Simulation summary

PW6B95-D3(BJ)//ωB97X-D3(BJ) (ωB97X-V for some structures) run on the gas-phase oxidative addition Ru(cymene) + H2O → RuH(cymene)(OH), cymene: p-cymene (remark: the same calculation in ωB97M-V missed its lab check on transition metals' reaction enthalpies) finished: reaction enthalpy at 298 K = -157.8 kJ/mol
ωB97M-V//ωB97X-D3(BJ) run on gas-phase silylation reaction MoOCl3 + Si2H6 → MoO(SiH3)Cl2 + SiH3Cl (remark: not checked against measurements) finished: reaction enthalpy at 298 K = -37.7 kJ/mol, Gibbs energy of reaction at 100 °C and 1 bar = -36.8 kJ/mol, Gibbs energy of reaction at 200 °C and 1 bar = -36.4 kJ/mol, Gibbs energy of reaction at 300 °C and 1 bar = -36.0 kJ/mol, Gibbs energy of reaction at 400 °C and 1 bar = -35.6 kJ/mol
CCSD(T)//PBE0-D3(BJ) run on gas-phase reaction Al(nBu)Cl2 → AlHCl2 + C4H8, C4H8: 1-butene (remark: not checked against measurements) finished: reaction enthalpy at 298 K = 121.8 kJ/mol
rev-vdW-DF2//PBE0-D3(BJ) run on gas-phase reaction PtF3 → PtF2 + F (remark: not checked against measurements; spin-orbit coupling is treated only roughly) finished: reaction enthalpy at 298 K = 262.1 kJ/mol
ωB97M-V//ωB97X-D3(BJ) run on the gas-phase ligand exchange Al(CH3)2Cl + AlI3 → Al(CH3)2I + AlClI2 (remark: not checked against measurements) finished: reaction enthalpy at 298 K = 2.5 kJ/mol, Gibbs energy of reaction at 100 °C and 1 bar = -1.9 kJ/mol, Gibbs energy of reaction at 200 °C and 1 bar = -3.3 kJ/mol, Gibbs energy of reaction at 300 °C and 1 bar = -4.8 kJ/mol, Gibbs energy of reaction at 400 °C and 1 bar = -6.2 kJ/mol
CCSD(T)//PBE0-D3(BJ) run on gas-phase reaction Hf(NHMe)(OMe)3 → HfH(OMe)3 + HN=CH2 (remark: not checked against measurements) finished: reaction enthalpy at 298 K = 193.2 kJ/mol
CCSD(T)//PBE0-D3(BJ) run on gas-phase reaction MoO2Cl2 → MoO2Cl + Cl finished: reaction enthalpy at 298 K = 402.4 kJ/mol
ωB97M-V//PBE0-D3(BJ) run on gas-phase reaction IrHF5 → IrF4 + HF (remark: not checked against measurements) finished: reaction enthalpy at 298 K = -211.8 kJ/mol, Gibbs energy of reaction at 298 K and 1 bar = -254 kJ/mol, Gibbs energy of reaction at 500 K and 1 bar = -282 kJ/mol, Gibbs energy of reaction at 700 K and 1 bar = -310 kJ/mol
ωB97M(2)//PBE0-D3(BJ) run on gas-phase reaction AlMe2Cl + H2O → AlMe2(OH) + HCl (remark: not checked against measurements) finished: reaction enthalpy at 298 K = 28.4 kJ/mol
r²SCAN-D4//ωB97X-D3(BJ) run on formation of Mo(SiCl3)Cl3 from MoCl4 and SiCl2 via gas-phase insertion (remark: the same calculation in ωB97M-V missed its lab check on transition metals' reaction enthalpies) finished: reaction enthalpy at 298 K = -168.6 kJ/mol
CCSD(T)//PBE0-D3(BJ) run on gas-phase reaction cyclo[CH2CH2CH2CHCH] → cyclo[CH2CHCH2CHCH] + H (remark: not checked against measurements) finished: reaction enthalpy at 298 K = 404.1 kJ/mol
PW6B95-D3(BJ)//ωB97X-D3(BJ) run on the gas-phase ligand exchange Ni(CH2CHCH2)Cp + BH3 → NiHCp + BH2CH2CHCH2 (remark: not checked against measurements) finished: reaction enthalpy at 298 K = 72.5 kJ/mol
optB88-vdW//PBE0-D3(BJ) run on gas-phase reaction Al(CH3)ClI → Al(CH3)Cl + I (remark: not checked against measurements) finished: reaction enthalpy at 298 K = 324.6 kJ/mol
PBE0-D3(BJ) run on gas-phase reaction TiEt(OMe)3 → TiH(OMe)3 + C2H4 (remark: not checked against measurements) finished: reaction enthalpy at 298 K = 138.0 kJ/mol, reaction entropy at 298 K and 1 bar = 142 J/(mol K)
r²SCAN-D4//PBE0-D3(BJ) run on gas-phase reaction TeH(NMe2) → TeH2 + MeN=CH2 (remark: not checked against measurements) finished: reaction enthalpy at 298 K = 42.2 kJ/mol
CCSD(T)//PBE0-D3(BJ) run on gas-phase reaction SiFI3 → SiFI + I2 (remark: not checked against measurements) finished: reaction enthalpy at 298 K = 283.8 kJ/mol
r²SCAN-D4//ωB97X-D3(BJ) run on gas-phase abstraction Ir(EtCp)(chd) + CH3 → Ir(cyclo[C(CH2CH2)CHCHCHCH])(chd) + CH4, chd: 1,3-cyclohexadiene (remark: the same calculation in ωB97M-V missed its lab check on transition metals' reaction enthalpies) finished: reaction enthalpy at 298 K = -18.2 kJ/mol
CCSD(T)//ωB97X-D3(BJ) run on RhCl3 + SiCl3 → RhCl2 + SiCl4 (abstraction, gas phase) (remark: the same calculation in ωB97M-V missed its lab check on transition metals' reaction enthalpies; a ground state's spin is unsure; a large T1 diagnostic) finished: reaction enthalpy at 298 K = -256.7 kJ/mol
CCSD(T)//PBE0-D3(BJ) run on gas-phase reaction Mg(NMe2)2 + NH3 → Mg(NH2)(NMe2) + HNMe2 (remark: not checked against measurements) finished: reaction enthalpy at 298 K = -9.8 kJ/mol
ωB97M(2)//PBE0-D3(BJ) run on gas-phase reaction WOCl3 → WOCl2 + Cl (remark: a ground state's spin is unsure) finished: reaction enthalpy at 298 K = 365.4 kJ/mol
ωB97M-V//PBE0-D3(BJ) run on gas-phase reaction Al(N(CH3)2)Br2 → Al(CH3NCH2)Br2 + H (remark: not checked against measurements) finished: reaction enthalpy at 298 K = 383.4 kJ/mol
r²SCAN-D4//ωB97X-D3(BJ) run on the gas-phase abstraction ScCl3 + SiCl3 → ScCl2 + SiCl4 (remark: the same calculation in ωB97M-V missed its lab check on transition metals' reaction enthalpies) finished: reaction enthalpy at 298 K = 66.8 kJ/mol
ωB97M-V//PBE0-D3(BJ) run on gas-phase reaction SiH3(NHEt) → SiH4 + HN=CHMe (remark: not checked against measurements) finished: reaction enthalpy at 298 K = 130.3 kJ/mol, Gibbs energy of reaction at 298 K and 1 bar = 91 kJ/mol, Gibbs energy of reaction at 500 K and 1 bar = 63 kJ/mol, Gibbs energy of reaction at 700 K and 1 bar = 35 kJ/mol
r²SCAN-D4//PBE0-D3(BJ) run on gas-phase reaction BiH2(vinyl) → BiH3 + C2H2 (remark: not checked against measurements) finished: reaction enthalpy at 298 K = 154.6 kJ/mol
ωB97M-V//PBE0-D3(BJ) run on the gas-phase reaction CH2C(OH)CHCO → CH2CCCO + H2O (remark: not checked against measurements) finished: reaction enthalpy at 298 K = 147.5 kJ/mol
ωB97M-V//PBE0-D3(BJ) run on gas-phase reaction In(NMe2) → InH + MeN=CH2 (remark: not checked against measurements) finished: reaction enthalpy at 298 K = 139.3 kJ/mol, Gibbs energy of reaction at 298 K and 1 bar = 97 kJ/mol, Gibbs energy of reaction at 500 K and 1 bar = 67 kJ/mol, Gibbs energy of reaction at 700 K and 1 bar = 38 kJ/mol
optB88-vdW//PBE0-D3(BJ) run on gas-phase reaction Si(CH3)3(N(C(CH3)(NCH(CH3)2))(CH(CH3)2)) → Si(CH3)3(N(C(CH3)(N))(CH(CH3)2)) + CH3CHCH3 (remark: not checked against measurements) finished: reaction enthalpy at 298 K = 301.7 kJ/mol
PW6B95-D3(BJ)//ωB97X-D3(BJ) run on gas-phase reaction Mo(CO)5 + B(OH)(OSiH3)2 → MoH(OB(OSiH3)2)(CO)5, second reactant: a molecular model of boron's hydroxyl; surface modeled: silica (remark: not checked against measurements; the product's new H bridges the metal and a ligand's carbon) finished: reaction enthalpy at 298 K = 32.1 kJ/mol
ωB97M-V//PBE0-D3(BJ) run on the gas-phase reaction Ta(OtBu)5 + NH3 → Ta(NH2)(OtBu)4 + tBuOH (remark: not checked against measurements) finished: reaction enthalpy at 298 K = 44.1 kJ/mol, Gibbs energy of reaction at 298 K and 1 bar = 33 kJ/mol, Gibbs energy of reaction at 500 K and 1 bar = 23 kJ/mol, Gibbs energy of reaction at 700 K and 1 bar = 12 kJ/mol
PW6B95-D3(BJ)//ωB97X-D3(BJ) run on gas-phase reaction MoCl5 + cyclo[OSiH2OSiH2] → Mo(OSiH2OSiH2Cl)Cl4, second reactant: a molecular model of a siloxane ring of two Si; surface modeled: silica (remark: not checked against measurements) finished: reaction enthalpy at 298 K = -152.4 kJ/mol
r²SCAN-D4//ωB97X-D3(BJ) run on the gas-phase silylation Al(N(CH3)2)3 + SiH4 → Al(N(CH3)2)2(SiH3) + HN(CH3)2 (remark: not checked against measurements) finished: reaction enthalpy at 298 K = 72.9 kJ/mol
ωB97M(2)//PBE0-D3(BJ) run on the gas-phase reaction Al(CH3CH(CH2)CH3)2(acac) → Al(CH3CH(CH2)CH3)2 + acac, acac: acetylacetonate (remark: not checked against measurements) finished: reaction enthalpy at 298 K = 580.9 kJ/mol